{"compound": "decomposition of AlH(CH3)2* to Al(CH3)2* + H* over aluminum-terminated Al3Ti(110) with preadsorbed bromine (8.6 atoms/nm²)", "system": "periodic surface cell of 1.4 square nanometres", "method": "RPBE//rev-vdW-DF2", "remark": "the surface itself rearranges; the layer rearranges into a lower form than its reference; an adsorbed state may be short-lived; the layer has a lower arrangement that the search missed; counts from the reactant's rearranged layer; may include a further rebuilding of the surface; a lower path, on which other bonds change too, may exist", "activation barrier relative to the adsorbed reactant [eV]": 0.31}
{"compound": "wurtzite ZnO", "space_group": "P63mc", "system": "Ag on Zn's site next to Sn on Zn's site, charge +1", "method": "r²SCAN", "remark": "such values missed their lab check", "average change in oxygen 1s binding energy from its perfect-crystal value for 2 atoms 4.9 Å from the defect center (initial-state approximation) [eV]": 0.61}
{"compound": "zinc-blende GaAs", "space_group": "F-43m", "system": "Mg on Ga's site next to Si on Ga's site, charge 0, Cs symmetry, local vibrational mode: the 3rd highest of 6", "method": "RPBE at r2SCAN's lattice", "harmonic wavenumber for a supercell of 64 lattice sites with single-k-point sampling [cm^-1]": 375}
{"compound": "α-cristobalite SiO2(101) with 4.9 Cl per nm²", "system": "etch step (*O)3SiCl + HF(g) + NH3(g) → (*O)2SiClF + *OH + NH3(g) (HF breaking the Si-O back bond, with NH3 as the proton's relay), 1.63 nm² cell", "method": "HSE06-D3(BJ)//r2SCAN+rVV10", "theoretical E_gap (thin slab, incl. surface states, before reaction) [eV]": 7.76, "slab valence band maximum (VBM) including surface states, relative to vacuum, before reaction [eV]": -9.28, "vacuum-aligned LUMO level of the starting slab [eV]": -1.51, "theoretical band gap Eg of the thin slab after reaction (surface states included, any gas-phase product removed) [eV]": 7.59, "highest occupied eigenvalue of the reacted slab, referenced to the vacuum level, with no gas-phase products present [eV]": -9.10, "vacuum-referenced energy of the slab's lowest unoccupied state after reaction and desorption of any volatile product [eV]": -1.51}
{"compound": "initially bare Cu(111), then modified (added O: 1.5 per nm²)", "system": "recoil ejection of Cu from the surface, kick along the outward normal to the Cu atom, which has 9 Cu-Cu and 1 Cu-O bonds to the surface and lies 1.09 Å below the highest atom, 0.66 nm² cell at 0 K, one trajectory after a recoil of 6.243 eV", "method": "r2SCAN molecular dynamics", "potential energy gain after 13.57 fs [eV]": 0.47, "potential energy gain after 24.73 fs [eV]": 0.70, "potential energy gain after 38.92 fs [eV]": 1.74, "potential energy gain after 54.69 fs [eV]": 2.78, "potential energy gain after 69.46 fs [eV]": 3.51, "potential energy gain after 90.45 fs [eV]": 4.20}
{"compound": "aniline adsorbed on hydroxylated tetragonal SrTiO3(001), SrO-ended, with 3.3 OH that bridge two Sr and 3.3 lattice OH per nm²", "system": "not dissociated, surface concentration 0.83E14 cm-2", "method": "r2SCAN+rVV10", "remark": "not checked against measurements; the real surface's reconstruction is left out; the surface is metastable, as it has a lower form; a bond of the surface opens", "adsorption energy, negative when adsorption is favourable [eV]": -1.13}
{"compound": "In/Y co-doped rocksalt AlN with 8.33% In and 8.33% Y on the cation sites", "system": "zero external stress, random alloy modelled by one Al40In4Y4N48 SQS", "method": "HSE06 on r2SCAN+rVV10 geometries", "remark": "the same calculation in r2SCAN+rVV10 missed its lab check", "relative energy (wurtzite phase = 0) [meV per formula unit]": 405.0}
{"compound": "IGZO", "space_group": "P2/m, No. 10", "system": "(F(i) + Hf(In)) complex, with an ordered cation distribution, In sublattice site surrounded by 6 O at 2.19 Å on average, net spin moment 0 μB when the charge is +2 and 1 μB when it is +1", "method": "DD-r2SCAN", "remark": "the same atoms are lower as another defect; a lower electronic state was found; such values missed their lab check", "E(q = +2, Req of q = +1) − E(q = +2, Req of q = +2) [eV]": 2.03, "mean number of phonons emitted (Huang–Rhys factor) on relaxing in charge state +2 from the charge +1 geometry": 42, "effective phonon energy ħΩ in charge state +2, along the +2/+1 configuration coordinate [meV]": 46, "effective phonon energy ħΩ in charge state +1, along the +2/+1 configuration coordinate [meV]": 34}
{"compound": "amorphous Ga-Zn mixed oxide with a molar Ga-to-Zn ratio of 1:1", "system": "O atom (bonded to 3 Zn at 1.90 to 1.93 Å), melt-quench model no. 6, without defects", "method": "LAK on r2SCAN geometries", "remark": "such values missed their lab check; a learned potential made the glass", "¹⁷O NMR quadrupolar coupling parameter C_Q [MHz]": 3.14}
{"compound": "tantalum nitride", "space_group": "P-6m2, No. 187", "system": "cleavage along a (10-10) plane doped with Cl at N sites, WC-type structure, 2.95 Cl per nm² or 1 per 4 primitive cells of the plane, neutral cell, cut between atomic planes 1.70 Å apart, with N outermost on one side and Ta on the other, with Cl on the relaxed surface after cleaving", "method": "r²SCAN", "remark": "r2SCAN probably overstates the clean faces' magnetism; the clean faces are a reconstruction, which may need heat to form", "work function (of the face with Cl, on the side cut with N outermost) [eV]": 3.5}
{"compound": "amorphous In-Zn mixed oxide with a molar In-to-Zn ratio of 1:2", "system": "Zn atom (bonded to 4 O; 3.39 Å from the defect) at interstitial H (charge -1; as H on metal; nearest metals Zn at 1.6 Å, In at 2.2 Å, Zn at 2.4 Å, Zn at 3.1 Å and In at 3.3 Å)", "method": "r²SCAN", "remark": "such values missed their lab check; a learned potential made the glass; usually not the lowest form at this charge", "QCC C_Q for Zn-67 [MHz]": 18.0, "electric field gradient asymmetry parameter": 0.66}
{"compound": "rock-salt magnesium oxide", "system": "Tc(Mg), total magnetization (μB): 2 for q = +1, 1 for q = 0", "method": "DD-r2SCAN", "remark": "such values missed their lab check", "vertical photoluminescence energy for electron capture at charge +1 [eV]": 2.11, "vertical photoionisation energy for electron release from charge state 0 [eV]": 4.67, "vertical emission energy for radiative capture of a hole by the defect in charge state 0 [eV]": 3.95, "vertical photoionisation energy for hole release from charge state +1 [eV]": 6.51}